Calculated properties

We ran r²SCAN on Co<sub>7</sub>Rh [P-6m2, hexagonal] and found that its magnetisation μ<sub>0M</sub> is 1.75 T and its Fermi-level spin polarization is -65 %.